First-principles data

Cu2Cr3NbS8 [C2, No. 5] was studied in r2SCAN, where its per-atom electron population of the occupied Cu(3d) states equals 9.6, its Cu 3d-band center vs. EF (occupied states) equals -2.27 eV, its per-atom electron population of the occupied Cr(3d) states equals 4.7, its Cr 3d-band center vs. EF (occupied states) equals -2.62 eV, its per-atom electron population of the occupied Nb(4d) states equals 3.7 and its per-atom electron population of the occupied S(3p) states equals 4.7.

HfCo2Ir [P4/mmm, No. 123] was studied in r2SCAN, where its mean Bader charge on hafnium atoms equals 1.67 e, its mean Bader charge on cobalt atoms equals -0.14 e and its mean Bader charge on iridium atoms equals -1.39 e.